Task: estimate the DFT (LDA) result for orthorhombic titanium dioxide (space group Pca21, no. 29) (fixed HfO2 cell).
Answer: avg. NN distance at the Ti site (7 neighbors) 2.135 Å